Simulation summary

Formula, Space group, Case, Functional, Remark, Result
monoclinic W2Se3S, Cm, -, LDA, -, calculated smallest direct gap 1.258 eV
trigonal Si3C2Sn, P3m1, -, SevenNet-0 (machine-learned potential), without LO-TO splitting, highest zone-center phonon 823 cm-1
WC-type NbN, P-6m2, "(11-20) surface, 8.9 Å film", GGA-PBE, -, density of states within about 0.2 eV of the Fermi level 0.556 states/eV per atom
tetragonal Fe2SSe, P4mm, "nanosheet, 3L", rev-vdW-DF2, doubtful, mean distance to the nearest neighbour 2.194 Å; height between the outermost atoms 13.05 Å; mean spacing of the layers 5.220 Å
tetragonal Na2Zn2CSe, P4mm, -, GGA-PBEsol, -, hole mass (harmonic mean over directions) 0.761 m_e
ferroelectric LiTaO3, R3c, "neutral Li vacancy, 40-atom cell", GGA-PBE, -, net spin moment of the cell 1 μB; largest spin moment on one atom 0.115 μB
cubic AlAs(110) surface, -, film 12.2 angstroms in thickness, GGA-PBE, -, surface energy 0.71 J/m2
trigonal Hf2ZrSe6, P-31m, "nanosheet, 4L", MACE-MPA-0+D3(BJ) (machine-learned potential), -, cleavage energy 0.47 J/m2